Calculated properties

Within r²SCAN, La2Cu2O5 (C2/m) is found to have a C44 of 61.8 GPa, a C55 of 49.6 GPa, a C66 of 79.4 GPa, a C15 of -20.4 GPa, a C25 of -35.0 GPa and a C35 of -17.6 GPa.